Simulation summary

Compound; Space group; System; Method; Theoretical band gap [eV]
Mg2ZrRh; I4/mmm; -; HISS; 0.00
tetragonal SrGaAlSe4; P4/nbm; -; HSE06; 2.76
(100) monoclinic Ga2AlAs3 surface; C2; film thickness 6.0 Å; r2SCAN; 0.58
orthorhombic YCu2Si2; Fmmm; -; vdW-DF3-opt2; 0.00
AgZn4; I4/mmm; -; GAM; 0.00
(110) orthorhombic Rb3TaSe2Po2 surface; Fmm2; film thickness 8.5 Å; r2SCAN; 1.99
rhombohedral Sc2CF2; R-3m; free-standing 2D crystal, 3-layer; vdW-DF3-opt1; 1.00
hexagonal Zr3Ti3Sn2Pb; P-62m; -; PBEsol+DMFT; 0.00